First-principles data

Formula & Space group & Functional & Bulk modulus [GPa] \\
\hline
AgCuIn2S4 & I-42m & GGA-PBEsol & 70 \\
ZrVNb$_2$N$_4$ & Pmm2, orthorhombic & GGA-PBEsol & 312 \\
MgLu$_3$N & Pm$\bar{3}$m, cubic & MACE-MPA-0 (machine-learned potential) & 92 \\
H$_2$InF$_5$ & P1, triclinic & rVV10 & 29 \\
K2Li2ThS4 & C2/m & GGA-PBEsol & 33 \\
KAuF$_6$ & R$\bar{3}$, rhombohedral & vdW-DF-C09 & 28 \\
NbMo$_7$C$_4$ & P3m1, trigonal & GGA-PBEsol & 283 \\
InGaS$_2$Se & Cm, monoclinic & GGA-PBEsol & 29 \\
Ga$_3$C & R$\bar{3}$m, rhombohedral & GGA-PBEsol & 85 \\
Li3H2F & Immm & PBE0-1/3+SOC & 48 \\
ordered ScAl$_{0.25}$In$_{0.75}$O$_3$ & P$\bar{1}$, triclinic & GGA-PBEsol & 170 \\
defect chalcopyrite CdAl$_2$Te$_4$ & - & GGA-PBEsol & 30 \\